{"formula": "cubic Sc2O3", "case": "point defect F(O), charge +1, atom: Sc with 5 O at 2.03 to 2.14 Å and 1 F at 2.25 Å, 2.3 Å from the defect", "xc": "HSE06 ΔSCF on r²SCAN geometries", "remark": "such values missed their lab check, which had only other elements", "core-level Sc 2p binding-energy shift (relative to the same site in the perfect crystal) [eV]": 0.51, "core-level Sc 2p binding-energy shift (relative to the mean over Sc's sites in the perfect crystal) [eV]": 0.48}